DFT results

ferroelectric orthorhombic hafnium oxide, Sc at the Hf position complexed with the H interstitial, charge -1, spin 1/2, about C1 symmetry, nucleus: O with 4 Hf at 2.11 to 2.27 Å, 2.7 Å from the atom with the most spin by DD-PBE0 on HSE06 geometries (remark: this charge is never the stable one; the electron may be partly the host's own; the sign means little, as η is near 1) -> ¹⁷O nuclear quadrupole coupling e²Qq/h -1.14 MHz
α-Al2O3 (R-3c), Hf on Al's site next to Y on Al's site, charge 0, spin 1/2, about C3 symmetry, nucleus: O with 2 Al at 1.83 to 1.85 Å, 1 Hf at 2.14 Å and 1 Y at 2.28 Å, 2.14 Å from the atom with the most spin, mean of 3 alike by r²SCAN on HSE06 geometries -> ¹⁷O nuclear quadrupole coupling e²Qq/h -3.26 MHz, atomic spin population (Voronoi partitioning) 0.048 electrons
HfSiO4 (I41/amd), Cu on Hf's site, charge -1, spin 1, about C2v symmetry, nucleus: O with 1 Si at 1.63 Å and 2 Hf at 2.13 to 2.29 Å, 4.44 Å from the atom with the most spin, mean of 2 alike by r²SCAN on HSE06 geometries -> ¹⁷O nuclear quadrupole coupling e²Qq/h -2.90 MHz, atomic spin population (Voronoi partitioning) 0.018 electrons
rutile (titanium dioxide), Ir at the Ti position, charge +3, spin 1, about D2h symmetry, nucleus: O with 1 Ir at 1.88 Å and 2 Ti at 2.09 Å, 1.88 Å from the atom with the most spin, mean of 4 alike by r²SCAN on HSE06 geometries (remark: the ground state is unsure) -> ¹⁷O nuclear quadrupole coupling e²Qq/h -3.27 MHz, atomic spin population (Voronoi partitioning) 0.230 electrons
bixbyite indium oxide (Ia-3, cubic), Rh at the In position, charge +1, spin 1/2, on the In site with 6 O at a mean 2.18 Å, about Ci symmetry, nucleus: O with 1 Rh at 2.00 Å and 3 In at 2.21 to 2.28 Å, 2.0 Å from the atom with the most spin, mean of 2 alike by r²SCAN on HSE06 geometries -> ¹⁷O nuclear quadrupole coupling e²Qq/h -4.28 MHz, atomic spin population (Voronoi partitioning) 0.042 electrons
monoclinic zirconia, Sc at the Zr position complexed with Sc at the Zr position, charge -1, spin 1/2, about C1 symmetry, nucleus: O with 2 Zr at 2.02 to 2.13 Å and 1 Sc at 2.06 Å, 2.79 Å from the atom with the most spin by r²SCAN on HSE06 geometries (remark: this charge is never the stable one) -> ¹⁷O nuclear quadrupole coupling e²Qq/h 0.71 MHz, atomic spin population (Voronoi partitioning) 0.038 electrons
rutile germanium dioxide (P42/mnm, tetragonal), Ga at the Ge position complexed with an O-site vacancy, charge 0, spin 1/2, about Cs symmetry, nucleus: O with 2 Ge at 1.86 to 1.88 Å and 1 Ga at 1.89 Å, 1.86 Å from the atom with the most spin by r²SCAN on HSE06 geometries (remark: this charge is never the stable one) -> ¹⁷O nuclear quadrupole coupling e²Qq/h 8.00 MHz, atomic spin population (Voronoi partitioning) 0.081 electrons
cubic yttrium oxide, Ca at the Y position complexed with F at the O position, charge +1, spin 1/2, on the Y site with 6 O at a mean 2.28 Å, about C1 symmetry, nucleus: O with 4 Y at 2.24 to 2.34 Å, 2.84 Å from the atom with the most spin by DD-PBE0 on HSE06 geometries (remark: the sign means little, as η is near 1) -> ¹⁷O nuclear quadrupole coupling e²Qq/h -0.95 MHz
tetragonal SrTiO3 (I4/mcm), Tc on Ti's site, charge 0, spin 3/2, about C1 symmetry, nucleus: O with 1 Tc at 1.97 Å, 1 Ti at 1.99 Å and 3 Sr at 2.65 to 2.77 Å, 1.97 Å from the atom with the most spin by r²SCAN on HSE06 geometries (remark: some of the distortion may be the host's own) -> ¹⁷O nuclear quadrupole coupling e²Qq/h -2.84 MHz, atomic spin population (Voronoi partitioning) 0.115 electrons
A-lanthanum oxide, Ni at the La position, charge +1, spin 2, about Cs symmetry, nucleus: O with 1 Ni at 1.93 Å and 3 La at 2.35 Å, 1.93 Å from the atom with the most spin by r²SCAN on HSE06 geometries (remark: a lower, rearranged state exists) -> ¹⁷O nuclear quadrupole coupling e²Qq/h -4.10 MHz, atomic spin population (Voronoi partitioning) 0.182 electrons
α-quartz SiO2 (P3221), Zr on Si's site next to Zr on Si's site, charge -1, spin 1/2, about C1 symmetry, nucleus: O with 2 Zr at 1.93 to 1.98 Å, 1.98 Å from the atom with the most spin by r²SCAN on HSE06 geometries (remark: a lower, rearranged state exists; the sign means little, as η is near 1) -> ¹⁷O nuclear quadrupole coupling e²Qq/h -1.42 MHz
monoclinic gallium oxide, C at the O position complexed with Mg at the Ga position, charge +2, spin 1/2, on the O site with 3 Ga at a mean 1.91 Å and the Ga site with 6 O at a mean 2.00 Å, about C1 symmetry, nucleus: O with 1 C at 1.40 Å and 2 Ga at 1.95 to 2.05 Å, 1.4 Å from the atom with the most spin by r²SCAN on HSE06 geometries -> ¹⁷O nuclear quadrupole coupling e²Qq/h 8.18 MHz, atomic spin population (Voronoi partitioning) 0.092 electrons